Calculated properties

Al4N3P in #156; PBEsol; D(E) averaged from about 0.2 eV below to about 0.2 eV above E_F 0.077 states/eV per atom; isotropic shear modulus μ (Hill approximation) 72.15 GPa; aggregate Young's modulus Y (VRH) 186.7 GPa; c11 250.4 GPa; c12 96.56 GPa; c13 97.67 GPa
HfSnS2Se2 in P3m1, Pb substituting for Sn (next to 6 Se), 1 in 8; DD-RSH-CAM (remark: doubtful); calculated maximum bandgap in the neighbourhood of the Fermi energy 0.696 eV
Nb4ZnC2P in P-6m2, Ga substituting for Zn, 1 in 4; r²SCAN+D3(BJ)-ATM; energy of substitution -0.8 eV
K3CoN6O12 in Fm-3, neutral N vacancy, 44-atom cell, from the pure elements; r²SCAN+rVV10; energy of formation 1.3 eV
In4Ga3PAs6 in P1, neutral In-on-Ga antisite (site 1 of 3), 28-atom cell; r²SCAN; calculated maximum bandgap in the neighbourhood of the Fermi energy 0.477 eV; calculated highest occupied to lowest unoccupied eigenvalue gap 0.477 eV
(110)-oriented Ca2Ta2O7 surface in #12, 10.9 Å slab; HSE06; calculated E_gap 5.7 eV
RbVN2 in #227, neutral vanadium vacancy defect, cell size N_atoms = 32; r²SCAN (remark: doubtful); total spin moment per cell 4.994 μB; largest atomic spin magnetic moment 0.437 μB
Ba2CN2BrI in #1; r²SCAN; hole effective mass m_h* harmonically averaged over directions 1.689 m0